Computed values

According to DFT-r2SCAN, LaYO2(O2) (Cm) (at 300 K) has a frequency at 50% cumulative lattice thermal conductivity of 72 cm⁻¹ and a frequency at 90% cumulative lattice thermal conductivity of 168 cm⁻¹. At the r2SCAN+rVV10 level, CdBr2 (R-3m) (at 300 K) shows a frequency at 50% cumulative lattice thermal conductivity of 36 cm⁻¹ and a frequency at 90% cumulative lattice thermal conductivity of 83 cm⁻¹.